Computed values

formula & symmetry & system & theory & remark & surface energy relative to the bulk and H2 molecules [J/m²] \\
\hline
trigonal ordered Si$_{0.5}$Ge$_{0.5}$(11$\bar{2}$0) slab & P3m1 & H-terminated 7.9 Å slab & rev-vdW-DF2 & doubtful: it includes the strain energy of another functional's geometry & 0.365 \\